Computed values

transition-state theory on HSE06-D3(BJ)//r2SCAN+rVV10 (no better than guessing on published processes) predicts that the initial uptake of HfCl4 with no inhibitor on Si0.5Ge0.5(100)-(2×1), with one H on each dimer atom versus amorphous SiO2 with 4.1 OH per nm² (precursor at 10 Pa) (remark: r2SCAN+rVV10 missed its lab check on sticking probabilities; first steps on ideal surfaces, not a film's selectivity; one patch of a glass that a learned potential made; the limits are for a further step that takes 1 s or no time; the slab has a lower form; this approach missed its lab check on selectivity) has a common logarithm of the uptake rate on H-terminated SiGe normalized to that on SiO₂ (lower limit, 150 °C) of -12.2, a common logarithm of the uptake rate on H-terminated SiGe normalized to that on SiO₂ (lower limit, 250 °C) of -10.5, a common logarithm of the uptake rate on H-terminated SiGe normalized to that on SiO₂ (lower limit, 350 °C) of -9.3, an upper bound on the difference in log10 uptake rate at 150 °C (H-terminated SiGe minus SiO₂) of -9.9, an upper bound on the difference in log10 uptake rate at 250 °C (H-terminated SiGe minus SiO₂) of -8.9 and an upper bound on the difference in log10 uptake rate at 350 °C (H-terminated SiGe minus SiO₂) of -8.1.